Calculated properties

## ZrNi4Sb (space group F-43m)
r2SCAN results
volume magnetization μ_0M: 0.16 T
spin polarization at the Fermi level: -56 %

## TiV3O9 (space group Cc)
r2SCAN+U results
volume magnetization μ_0M: 0.058 T

## Sr6AuN (space group C2/m)
r2SCAN+rVV10 results
volume magnetization μ_0M: 0.015 T
spin polarization at the Fermi level: 9 %

## NbV6Mo3 (space group P21/m)
r2SCAN results
volume magnetization μ_0M: 0.12 T
spin polarization at the Fermi level: -18 %

## Li2Lu3Ge3 (space group Cmcm)
r2SCAN results
volume magnetization μ_0M: 0.067 T
spin polarization at the Fermi level: 9 %

## ScMgCo (space group I4mm)
r2SCAN results
volume magnetization μ_0M: 0.089 T
spin polarization at the Fermi level: 18 %

## SrMn4O8 (space group C2/m)
r2SCAN+U results
volume magnetization μ_0M: 0.90 T

## C14H16N6NiO4S2 (space group P-1)
r2SCAN+rVV10 results
volume magnetization μ_0M: 0.053 T